{"compound": "CuAu-type In0.5Ga0.5As", "system": "H(i)–V(In) center, chemically ordered alloy, most stable configuration at every charge state", "method": "r²SCAN", "remark": "one charge would lose its carrier to a band; not checked against measurements", "transition level above valence band (0/-1) [eV]": -0.03, "pressure coefficient of the transition level's height above the valence band (0/-1) [meV/GPa]": 2, "pressure coefficient of the transition level's depth below the conduction band (0/-1) [meV/GPa]": 94}
{"compound": "In4IrBa", "space_group": "Pmma", "system": "r2SCAN-relaxed structure, b < c < a", "method": "HSE", "ballistic conductance per area (across the (111) plane) [×10¹⁵ S/m²]": 0.298}
{"compound": "Si(100)-(2×1) with two Cl per dimer, one on each dimer atom", "system": "reaction Cl* + PH2(tBu) → PH(tBu)* + HCl (PH2(tBu) = (tert-butyl)phosphine), in-plane cell area 1.18 nm²", "method": "rev-vdW-DF2//r2SCAN+rVV10", "remark": "not checked against measurements", "reaction energy (from the separated reactants to the adsorbed products) [eV]": 0.27, "reaction energy (from the separated reactants to the separated products) [eV]": 0.48, "desorption energy of the gaseous product [eV]": 0.21}
{"compound": "AlN(0001) with every outermost Al atom capped, 75% by NH2 and 25% by NH3", "system": "reaction N-H* + Ru(cymene)(chd) → N-Ru(cymene)(chd·H)* (Ru(cymene)(chd) = (1,3-cyclohexadiene)(p-cymene)ruthenium), cell footprint 1.00 nm², gas pressure set to 10 Pa", "method": "transition-state theory on optB88-vdW//r2SCAN+rVV10", "remark": "r2SCAN+rVV10 missed its lab check on sticking probabilities; a higher saddle may lie on the way; a lower path may exist; crowded by its periodic images; includes a surface proton's move; the polar slab has an unscreened field; the product can fall back, so it assumes a further step that takes 1 s", "log10 of the net rate per site in s⁻¹, ignoring competing reactions (150 °C)": -18.0, "log10 of the net rate per site in s⁻¹, ignoring competing reactions (250 °C)": -17.5, "log10 of the net rate per site in s⁻¹, ignoring competing reactions (350 °C)": -17.2, "log10 of the net rate per site in s⁻¹, ignoring competing reactions (450 °C)": -16.9}
{"compound": "amorphous SiO2 with 1.4 free OH per nm²", "system": "one impact of a neutral 5 eV H atom, incident along the normal, on a line that passes 0.34 Å from O 0.6 Å below the top and 1.46 Å from Si 1.2 Å below the top, slab at 0 K, at the moment of the greatest force on the projectile", "method": "PBEsol on r2SCAN geometries", "remark": "not checked against measurements; one trajectory, not a mean; a learned potential made the glass", "potential energy (relative to the slab at rest and the projectile far away) [eV]": 3.53}
{"compound": "ZnGaInO4", "space_group": "P2/m", "system": "V(O)–Li(Zn) center, Ga and Zn ordered in rows, charge 0, spin 1/2, on the O site with 3 In and 1 Zn at a mean 2.12 Å, about Cs symmetry, nucleus: Zn with 4 O at 1.97 to 2.03 Å, 4.85 Å from the atom with the most spin", "method": "DD-PBE0 on HSE06 geometries", "remark": "this charge is never the stable one; the isotropic part lacks core polarization", "isotropic ⁶⁷Zn hyperfine coupling a [MHz]": 9.70, "axial ⁶⁷Zn hyperfine coupling b (A∥ = a + 2b) [MHz]": 0.36}
{"compound": "gas-phase reaction Al(N(CH3)2)2(MeCp) → AlH(N(CH3)2)(MeCp) + CH3NCH2", "method": "transition-state theory on ωB97M(2)//PBE0-D3(BJ) with Lindemann falloff", "remark": "the same calculation in ωB97M-V missed its lab check on main-group rates", "log10 of the rate constant in s⁻¹ (300 °C, in 100 Pa of N2)": -3.5}
{"compound": "amorphous Ga-Zn-O with Ga:Zn = 5:1", "system": "Zn atom (bonded to 4 O; to 5 O without the defect; 2.77 Å from the defect) at interstitial H (charge -1; as a hydroxyl; nearest metals Ga at 2.3 Å, Zn at 2.8 Å, Ga at 3.0 Å, Ga at 3.1 Å and Ga at 3.1 Å)", "method": "r²SCAN", "remark": "such values missed their lab check; a learned potential made the glass; metals trap two of the electrons, and in HSE06 such forms are almost never as stable as charge +1", "quadrupole coupling C_Q of ⁶⁷Zn [MHz]": 18.7, "field-gradient asymmetry η": 0.37}
{"compound": "loss of one H atom from adsorbed CH2CHCH2 to the Ni/Si-terminated NiSi(111) surface, leaving CH2CHCH* and H*", "method": "harmonic transition-state theory on optB88-vdW//rev-vdW-DF2", "remark": "the same calculation in rev-vdW-DF2 missed its lab check on barriers; the barrier may be too low, as DFT didn't follow the whole path", "log10 of the forward rate constant in s⁻¹ (200 °C)": 0.4, "log10 of the forward rate constant in s⁻¹ (300 °C)": 2.6, "log10 of the forward rate constant in s⁻¹ (400 °C)": 4.2, "log10 of the backward rate constant in s⁻¹ (300 °C, per site at unit coverages)": 4.6}
{"compound": "4H-SiC", "system": "N(i)–C(i) center, 4H polytype, charge 0, spin 1/2, about C1 symmetry, nucleus: N with 1 C at 1.43 Å and 2 Si at 1.65 to 1.72 Å, part of the defect, 2.22 Å from the atom with the most spin", "method": "DD-PBE0 on HSE06 geometries", "remark": "this charge is never the stable one; the sign means little, as η is near 1", "quadrupole coupling eQVzz/h of ¹⁴N [MHz]": 2.86}
{"compound": "exchange equilibrium [SiO2F(OH)]^2- + HF <=> [SiO2F2]^2- + H2O in aqueous medium", "method": "ωB97M-V/SMD//B3LYP-D4 with 12 explicit outer waters plus a DLPNO-CCSD(T) correction found without them", "remark": "not checked against measurements, and ωB97M-V/SMD's mean absolute error on binding constants is 1.8 log units", "log10 of the equilibrium constant at 25 °C": 5.9}
{"compound": "isolated system of one neutral magnesium atom and one neutral niobium atom", "system": "lowest state found, head-on (180° c.m. scattering), c.m. energies", "method": "scalar-relativistic CCSD(T)", "remark": "not checked against measurements", "distance of closest approach (at 3000 eV) [Å]": 0.3276}
{"compound": "the gas-phase reaction IrHBr2 → IrBr + HBr", "method": "ωB97M-V//PBE0-D3(BJ)", "remark": "not checked against measurements; the saddle lies below the separated products", "activation enthalpy at 298 K (one step) [kJ/mol]": 133.3, "Gibbs energy of activation at 298 K and 1 bar (one step) [kJ/mol]": 132, "Gibbs energy of activation at 500 K and 1 bar (one step) [kJ/mol]": 131, "Gibbs energy of activation at 700 K and 1 bar (one step) [kJ/mol]": 131}
{"compound": "substitutional O on one Al site 4.7 Å below the Al-terminated θ-CuAl2(001) surface", "system": "off-site relaxation of O", "method": "rev-vdW-DF2", "remark": "this method missed its lab check on pure metals", "substitution energy (O taken from gaseous H2O minus H2, Al returned to solid Al) [eV]": -0.60}
{"compound": "clean Cu(111) vs. AlN(0001) with 75% of the top-layer Al atoms capped by NH2 and the other 25% by NH3", "system": "initial uptake of HfCl4 after the inhibitor acetic acid (100 Pa; a full layer wherever it stays), precursor pressure of 10 Pa", "method": "transition-state theory on rev-vdW-DF2//r2SCAN+rVV10 (no better than guessing on published processes)", "remark": "this method missed its lab check on sticking probabilities; first steps on ideal surfaces, not a film's selectivity; the limits are for a further step that takes 1 s or no time; this approach missed its lab check on selectivity; uptake on Cu(111) is rough", "lower limit of log10 of the uptake rate on Cu(111) over that on AlN (350 °C)": -8.9, "upper limit of log10 of the uptake rate on Cu(111) over that on AlN (350 °C)": 2.1}
{"compound": "β-Si3N4", "space_group": "P63/m", "system": "C on Si's site next to a vacancy of Si, charge 0, spin 1, about C1 symmetry, nucleus: Si with 4 N at 1.72 to 1.74 Å, 1.72 Å from the atom with the most spin", "method": "HSE", "remark": "the ground state is unsure; the isotropic part lacks core polarization", "isotropic ²⁹Si hyperfine coupling a [MHz]": 14.5, "axial ²⁹Si hyperfine coupling b (A∥ = a + 2b) [MHz]": -0.72}